* Mo1 Pt1 S3 Se1 (#6): optB88-vdW density of states within about 0.2 eV of the Fermi level 0.307 states/eV per atom, largest spin moment on one atom 0.117 μB
* La1 Sb1 Te1 (#129): PBEsol (remark: doubtful) density of states within about 0.2 eV of the Fermi level 0.217 states/eV per atom
* rhombohedral Sb (R-3m), (0001) surface, 14.7 Å film: PBEsol+SOC (remark: doubtful: the k-mesh, or the interpolation on it, may be too coarse) density of states within about 0.2 eV of the Fermi level 0.134 states/eV per atom
* Au (gold), (001) thin film, about 12 Å thick, with In for the outermost Au: LDA (VWN) density of states within about 0.2 eV of the Fermi level 0.443 states/eV per atom